Computed values

| compound | space group | system | method | remark | result |
|---|---|---|---|---|---|
| bare (101) surface of anatase TiO2 | - | C atom (in C9H21O3Ti; bonded to 3 H and C; one of 6 alike) of the adsorbed product of the step Ti(OiPr)4 → Ti(OiPr)3* + OiPr*, coverage 0.86 per nm² | PBEsol ΔSCF on r2SCAN+rVV10 geometries | its lab check passed, but had no case like this; the product may have lower forms | E_B(C 1s) (adsorbate-free surface E_vac = 0, calibrated to one experimental line) 290.28 eV |
| H-terminated Si0.5Ge0.5(100)-(2×1) (one H per dimer atom) | - | band of the antisymmetric deformation of CH3 bonded to N (the lower in wavenumber of 2 such; 2 modes per cell) at the reacting site after the step Si-H* + Hf(NEtMe)4 → Si-Hf(NEtMe)3* + HNEtMe, 1.2 nm² cell | PBEsol | not checked against measurements; one random arrangement of the alloy; the product may have lower forms | out-of-plane IR intensity per cell 2.8 km/mol |
| amorphous In-Ga-Zn oxide (In:Ga:Zn = 3:1:2) | - | Zn atom (bonded to 5 O; 2.78 Å from the defect) at interstitial H (charge +1; as a hydroxyl; nearest metals In at 2.5 Å, Ga at 2.5 Å, In at 2.6 Å, In at 2.7 Å and Zn at 2.8 Å) | HSE06 on r2SCAN geometries | such values missed their lab check; a learned potential made the glass | ⁶⁷Zn NQCC (C_Q) 25.9 MHz |
| oxygen monovacancy in the near-interface region of nitrogen-incorporated SiO2 on the 4H-SiC polar faces | - | 5.4 Å into the amorphous SiO2 from interface 2, the C face, (000-1), of 4H-SiC against nitrided SiO2, at a site bonded to 2 Si | TASK | one site in one model; shallow levels aren't counted; the carrier is trapped on other atoms nearby; its rebonding leaves an atom further out short of a bond | stable charge state at the VBM of 4H-SiC 1 e |
| reaction Mo(CH2CHCH2)Cp(CO)2* → Mo(CH2CCH2)Cp(CO)2* + H* on Mo(321) precovered with 10.8 NH per nm² | - | 1.67 nm² cell | rev-vdW-DF2 | this method missed its lab check on clean surfaces' barriers; an adsorbed state may be short-lived; it may split as it lands | reaction barrier measured from the adsorbed reactant 1.11 eV |
| beta-Ga2O3 | - | F substituting for O paired with Sn substituting for Ga (F_O–Sn_Ga), charge 0, on the O site with 3 Ga at 1.84 to 1.94 Å and the Ga site with 6 O at 1.94 to 2.07 Å, atom: Sn with 5 O at 2.12 to 2.37 Å and 1 F at 2.70 Å, part of the defect | r2SCAN ΔSCF | such values missed their lab check, which had only other elements | Sn 3d BE shift referenced to the tin-on-gallium defect with charge +1 -1.70 eV; initial-state term of ΔE_B(Sn 3d) (reference: Sn on the Ga site, defect charge +1) -1.17 eV; final-state component of the Sn 3d CLS (vs. Sn_Ga with q = +1) -0.53 eV |
| alpha-quartz SiO2 | P3221 | As on Si's site next to Zr on Si's site, charge 0, spin 1/2, about C1 symmetry, nucleus: O with 1 As at 1.72 Å and 1 Zr at 1.98 Å, 1.72 Å from the atom with the most spin | r2SCAN on HSE06 geometries | this charge is never the stable one; in a test radical the isotropic part was over 25% off the all-electron value | Fermi contact hyperfine coupling a_iso of ¹⁷O -7.89 MHz; anisotropic ¹⁷O hyperfine coupling constant b (A∥ = a + 2b) -5.38 MHz |
| hydroxylated wurtzite ZnO(0001), with 5.6 bridging OH per nm² | - | N atom (in C5H13InNO; bonded to 3 C) of the adsorbed product of the step O-InMe(dmp)* + H2O → O-In(OH)(dmp)* + CH4 (earlier: InMe2(dmp) binds at O-H and loses Me as CH4; dmp = 3-dimethylaminopropyl), coverage 0.92 per nm² | PBEsol ΔSCF on r2SCAN+rVV10 geometries | not checked against measurements; the slab has an unscreened polarization field; the product may have lower forms | core-level N 1s binding-energy shift (relative to N bonded to 3 C and In in gaseous InMe2(dmp)) -2.36 eV |